Computed values

formula	symmetry	functional	D_calc [g/cm3]	energy above the convex hull of competing phases [meV/atom]	atomization energy per atom [eV/atom]	experiment
orthorhombic Bi2Se3	Pnma	r2SCAN+rVV10	7.65	11	3.07	Bi2Se3 (R-3m): cohesive energy 2.62 eV per atom (heats of formation); Bi2Se3 (paraguanajuatite, R-3m): density 7.68 g/cm³ (single crystal)